Relaxed structures from a DFT study of the etch step (*GeH)(*Si)2Si(OH) + H2O(g) + H2O(g) → (*GeH)(*Si)Si(OH)2 + *SiH + H2O(g) (H2O breaking the Si-Si back bond, with a second H2O as the proton's relay) on Si0.5Ge0.5(100)-(2×1), with one H on each dimer atom

They can include metastable forms, forms that only their symmetry keeps from distorting, and reference structures, such as a clean host or a free molecule. Many lattices were held, and may come from another functional. Learned potentials proposed many of the starting structures, and made any amorphous part.

A slab (28 Ge, 26 H, 2 O and 28 Si atoms), relaxed in r2SCAN+rVV10 with the first 32 atoms held:
84
Lattice="11.0667 0 0 0 11.0667 0 0 0 27.5" pbc="T T F"
H 3.598 0.842 6.015
H 9.121 0.841 6.005
H 4.704 1.916 6.021
H 10.257 1.954 6.036
H 0.807 3.582 6.037
H 6.372 3.599 6.017
H 1.93 4.685 6.029
H 7.483 4.721 6.046
H 9.133 6.326 6.044
H 3.584 6.371 6
H 4.724 7.489 6.036
H 10.237 7.505 6.044
H 0.831 9.102 6.049
H 6.342 9.119 6.042
H 1.928 10.234 6.017
H 7.467 10.225 6.018
Ge 2.767 0 6.959
Ge 8.3 0 6.959
Si 0 2.767 6.959
Ge 5.533 2.767 6.959
Ge 2.767 5.533 6.959
Si 8.3 5.533 6.959
Si 0 8.3 6.959
Si 5.533 8.3 6.959
Si 1.383 1.383 8.343
Ge 6.917 1.383 8.343
Si 4.15 4.15 8.343
Ge 9.683 4.15 8.343
Si 1.383 6.917 8.343
Si 6.917 6.917 8.343
Ge 4.15 9.683 8.343
Ge 9.683 9.683 8.343
Si 2.729 2.802 9.664
Si 0.039 5.546 9.697
Ge 5.529 5.533 9.723
Ge 2.744 8.278 9.748
Si 8.261 8.303 9.7
Si 5.571 11.037 9.726
Ge 11.06 0.043 9.764
Ge 8.332 2.726 9.79
Ge 4.126 1.373 10.979
Ge 9.674 6.93 11.031
Si 6.929 4.15 11.052
Si 1.371 4.161 11.075
Si 1.377 9.695 11.071
Si 9.717 1.388 11.247
Ge 4.156 6.922 11.225
Ge 6.939 9.667 11.213
Si 8.26 5.533 12.343
Si 2.765 11.042 12.34
Ge 5.541 2.754 12.37
Si 0.041 2.829 12.495
Ge 11.063 8.351 12.456
Ge 2.729 5.465 12.599
Si 5.521 8.309 12.65
Ge 8.397 11.041 12.735
Si 1.478 1.39 13.686
Ge 9.605 4.207 13.827
Si 6.928 6.783 13.815
Si 4.048 9.768 13.847
Ge 4.202 4.036 13.948
Ge 1.302 6.929 13.946
Ge 6.813 1.412 13.96
Si 9.795 9.556 14.102
H 0.492 0.484 14.337
Si 4.956 0.443 15.129
Si 6.03 5.045 15.111
Si 10.492 6.003 15.115
Ge 8.703 7.685 15.117
Ge 3.209 2.156 15.155
Ge 7.759 3.307 15.167
Ge 2.377 8.72 15.214
Si 0.314 9.839 15.91
H 5.298 0.025 16.52
H 5.697 5.482 16.499
H 10.827 5.616 16.524
H 3.025 8.164 16.51
O 0.405 0.251 16.636
H 2.751 2.527 16.579
H 8.195 2.989 16.616
H 8.253 7.981 16.564
H 10.947 7.949 17.133
O 10.915 8.908 17.201
H 0.347 0.181 17.595
